Simulation summary

With r²SCAN+rVV10//rev-vdW-DF2, we obtain for *CH2CH → *CH2 + *CH on the Si-terminated (10-12) facet of TaSi2 (remark: not checked against measurements; the surface itself rearranges) a ΔrE for separately adsorbed species of -0.27 eV.

With r²SCAN+rVV10//rev-vdW-DF2, we obtain for WO2(C2H4)Cl* → WO2Cl* + C2H4* on W(110) (remark: this method puts whole depositions too far uphill) a ΔrE for separately adsorbed species of -0.32 eV.

With rev-vdW-DF2, we obtain for CN(a) → C(a) + N(a) over the Al/Ir-terminated IrAl(110) facet (remark: not checked against measurements) a ΔrE for separately adsorbed species of 1.18 eV.

Calculations on the reaction Ru(EtCp)(dmpd) → Ru(EtCp)* + dmpd* (Ru(EtCp)(dmpd) = (2,4-dimethylpentadienyl)(ethylcyclopentadienyl)ruthenium) on amorphous Ta2O5 with 4.7 OH per nm² (1.27 nm² cell) with optB88-vdW//r²SCAN+rVV10 (remark: not checked against measurements; one patch of a glass that a learned potential made; the slab has a lower form) yield a ΔE_rxn (separated reactants → adsorbed products) of 1.12 eV.

Calculations on the reaction OH* + nPrCOOH → C4H7O2* + H2O (nPrCOOH = butanoic acid) on amorphous SiO2 with 4.1 OH per 100 Å² of surface (simulation cell cross-section 1.45 nm²) with r²SCAN+rVV10 (remark: not checked against measurements; one patch of a glass that a learned potential made; the slab has a lower form) yield a ΔE_rxn (separated reactants → adsorbed products) of -0.70 eV, an E(separated products) − E(separated reactants) of -0.08 eV and a desorption energy E_des of the gas-phase product of 0.62 eV.

With optB88-vdW//rev-vdW-DF2, we obtain for the reaction Ru(cymene)* + O* → Ru(cyclo[C(C(CH3)2)CHCHC(CH3)CHCH])* + OH* on Ru(10-11) (cymene: p-cymene) (remark: this method puts whole depositions too far uphill) a ΔrE for separately adsorbed species of 0.08 eV.

Calculations on the reaction La-O + HF → La-F + H-O of one molecule with one La-O bond in La2Si2O7 in the amorphous state (one scissile bond of 2.38 Å picked for a low-energy TS, attacked La centre bearing 6 O, departing O bearing 1 Si and 2 La at 105° and 138° to the scissile bond) with r²SCAN+rVV10 (remark: this method missed its lab check on reaction energies; a learned potential made the glass; other bonds change too; the search is unsure in glasses with a metal; the molecule falls apart with no barrier; the attacked bond doesn't fully break) yield an overall reaction energy from the free gas molecule and guest-free glass to the product (negative if downhill) of -1.90 eV.

With HSE06-D3(BJ)//r²SCAN+rVV10, we obtain for the reaction 2 Sb (top layer) → Sb2(g) + a dimer vacancy (desorption of a group V dimer) at the two atoms of one dimer (bare Sb and bare Sb) on 2×1-reconstructed clean Si(001) surface at −3.0% biaxial in-plane strain (periodic surface cell, 2.22 nm²) (remark: not checked against measurements; a structure isn't fully relaxed; its electronic state is in doubt) an E_rxn to fully separated products of 5.67 eV.

Calculations on the reaction Hf(NMe2)4 → Hf(NMe2)3* + NMe2* (Hf(NMe2)4 = tetrakis(dimethylamido)hafnium) at a full inhibitor layer of ethanol (bound by EtOH + OH* → C2H5O* + H2O; 3.4 per nm²), less one molecule per cell, on amorphous MoO3, OH coverage 4.1 nm⁻² (native MoOx model) (simulation cell cross-section 1.46 nm²) with HSE06-D3(BJ)//r²SCAN+rVV10 (remark: not checked against measurements; a structure isn't fully relaxed; one patch of a glass that a learned potential made; other bonds change too) yield a ΔE_rxn (separated reactants → adsorbed products) of -2.17 eV.

With r²SCAN+rVV10//rev-vdW-DF2, we obtain for Si2H6* + Cl* → SiH3SiH2* + HCl* on NiSi(111) (Ni/Si termination) (remark: not checked against measurements) a ΔrE for separately adsorbed species of 0.82 eV.

Calculations on CH2CH(C)O* + O* -> CHCH(C)O* + OH* on Mo (111) with rev-vdW-DF2 (remark: not checked against measurements) yield a ΔrE for separately adsorbed species of 0.22 eV.

With rev-vdW-DF2, we obtain for *Mo(C6H6)2 → *Mo(C6H6) + *C6H6 on the Si-terminated (110) facet of Mo3Si (remark: this method puts whole depositions too far uphill) a ΔrE for separately adsorbed species of -2.21 eV.